Computed values

With HSE06, we obtain for the (100) surface of CuFeSb (copper iron antimonide) (space group P4/nmm) (d_slab = 3.8 Å) a magnetic moment per atom of 1.13 μ_B/atom.
With PBEsol, we obtain for a (010) film of Ti4Fe2As3 (about 11 Å thick ({10-10} on the underlying hexagonal axes), with Hf for the outermost Ti) a magnetic moment per atom of 0.36 μ_B/atom.
With r²SCAN, we obtain for intermetallic Pd₃Ni₂ (space group C2/c) a magnetic moment per atom of 0.54 μ_B/atom.
Calculations on IrCs₂Cl₄I₂ (space group I4/mmm) with r²SCAN yield a magnetic moment per atom of 0.11 μ_B/atom.
With SOGGA, we obtain for intermetallic Ta₄Co₅IrAl₆ (space group Fmm2) a magnetic moment per atom of 0.15 μ_B/atom.
Calculations on intermetallic Pd₅Ni₇ (space group Cmmm) with OFR2 yield a magnetic moment per atom of 0.55 μ_B/atom.
With LDA, we obtain for intermetallic Sc₄Co₆InGa (space group P3̄m1) (remark: doubtful) a magnetic moment per atom of 0.04 μ_B/atom.
With PBEsol, we obtain for intermetallic TaMn₄Cd (space group F4̄3m) a magnetic moment per atom of 0.37 μ_B/atom.
With r²SCAN, we obtain for LiCrBr₄ (lithium chromium bromide) (space group P2/m) a magnetic moment per atom of 0.50 μ_B/atom.
With rVV10, we obtain for a two-dimensional crystal of V₃CrSe₈ (vanadium chromium selenide) (space group R3̄m) (2 layers thick) a magnetic moment per atom of 0.12 μ_B/atom.
Calculations on Mn₂SnF₆ (manganese tin fluoride) (space group P3̄1m) with HSE03 yield a magnetic moment per atom of 1.11 μ_B/atom.
With PBEsol, we obtain for the (001) surface of intermetallic Rh₅Ni₄ (space group I4/mmm) (d_slab = 3.6 Å) a magnetic moment per atom of 0.64 μ_B/atom.
With r²SCAN, we obtain for the (112̄0) surface of SrIrCoO₆ (strontium iridium cobalt oxide) (space group P312) (d_slab = 10.1 Å) (remark: doubtful: the run may have ended in a false, metastable or unconverged electronic or spin state) a magnetic moment per atom of 0.22 μ_B/atom.
With HSE06, we obtain for the (11-20) surface of PtNiO2 (space group R-3m) (7.1 Å film) (remark: not the ground state) a magnetic moment per atom of 0.25 μ_B/atom.
With r²SCAN, we obtain for intermetallic Zr₈CrFe₂Pt (space group C222) a magnetic moment per atom of 0.22 μ_B/atom.
With WC, we obtain for ordered Fe₃Si₀.₅Ge₀.₅ (space group P4/mmm) a magnetic moment per atom of 1.26 μ_B/atom.
With PBEsol+SOC, we obtain for Mn2Cu2N (space group P4/mmm) a magnetic moment per atom of 1.36 μ_B/atom.
Calculations on intermetallic CoNi₄ (space group R3̄m) with r²SCAN yield a magnetic moment per atom of 0.96 μ_B/atom.
With LDA, we obtain for a (010) film of LiFePb2O6 (about 8 Å thick (on the ordered crystal's own axes)) (remark: not the ground state) a magnetic moment per atom of 0.34 μ_B/atom.
Calculations on the (110) surface of intermetallic Pd₂NiAu (space group P4/mmm) (d_slab = 5.9 Å) with PBEsol yield a magnetic moment per atom of 0.37 μ_B/atom.
With HSEsol, we obtain for a (112̄0)-cut slab of Ti₂GaN (titanium gallium nitride) (approximately 9 Å thick, indexed in the ordered unit cell, with Fe on the outermost Ti sites) a magnetic moment per atom of 0.41 μ_B/atom.
With PBEsol, we obtain for the (110) surface of intermetallic HfTa₂Mn₃ (space group P4/mmm) (d_slab = 6.5 Å) a magnetic moment per atom of 0.54 μ_B/atom.
Calculations on Ga₄Ni₄Ru₃FeMn₄ (space group P4̄3m) with PBEsol yield a magnetic moment per atom of 1.00 μ_B/atom.
Calculations on the (110) surface of intermetallic TaMnCo₂ (space group Fm3̄m) (d_slab = 8.3 Å) with PBEsol yield a magnetic moment per atom of 1.16 μ_B/atom.
Calculations on Hf₂CoN₂ (hafnium cobalt nitride) (space group Fmmm) with PBEsol yield a magnetic moment per atom of 0.00 μ_B/atom.
With r²SCAN+rVV10, we obtain for the (100) surface of intermetallic Co₈Pt₃ (space group C2/m) (d_slab = 7.8 Å) a magnetic moment per atom of 1.58 μ_B/atom.
With PBEsol, we obtain for the (001) surface of Cr4AlTe8 (space group F-43m) (5.5 Å film) a magnetic moment per atom of 0.85 μ_B/atom.
Calculations on intermetallic Ni₃Pt (space group P6₃/mmc) with PBEsol yield a magnetic moment per atom of 0.60 μ_B/atom. In the lab, Ni0.75Pt0.25 (alloy) shows a saturation moment per atom of 0.44 μB.
Calculations on a two-dimensional crystal of CoSeBr (space group Pmmn) (2 layers thick) with r²SCAN yield a magnetic moment per atom of 0.03 μ_B/atom.
With PBEsol, we obtain for the (110) surface of intermetallic Mn₃Co₅Ni₂ (space group P4/mmm) (d_slab = 3.4 Å) (remark: not the ground state) a magnetic moment per atom of 2.14 μ_B/atom.
Calculations on the (110) surface of intermetallic Ta₅Mn₄Fe (space group P4/mmm) (d_slab = 4.3 Å) with r²SCAN (remark: doubtful) yield a magnetic moment per atom of 0.70 μ_B/atom.
Calculations on CsRbMnI₆ (cesium rubidium manganese iodide) (space group F4̄3m) with r²SCAN yield a magnetic moment per atom of 0.33 μ_B/atom.